At the DFT-HSE06 level, NaTaMoO6 (space group Cc) shows an atomic volume of 14 Å3/atom.
At the DFT-r2SCAN level, GaInN2 (space group I-42d) shows an atomic volume of 13 Å3/atom.
At the DFT-r2SCAN level, Au5MgBa3 (space group P63/mcm) shows an atomic volume of 29 Å3/atom.
According to r2SCAN+rVV10, Mg16GeTe18 (space group P3) has an atomic volume of 34 Å3/atom.